Computed values

RPA@r²SCAN run on CrV2WN4 in P3m1, P3m1 order with 9% unlike pairs finished: energy relative to the P6̄m2 ordering with 18% unlike pairs = 8.716 meV per atom